First-principles data

Formula, experimental value, Functional, "Calculated direct gap Eg,dir [eV]"
tetragonal TiBaO3, "smallest direct gap 3.13 eV (tetragonal, single crystal, 298 K, from k^2 extrapolation, optical absorption edge)", DFT-PBEsol, 2.234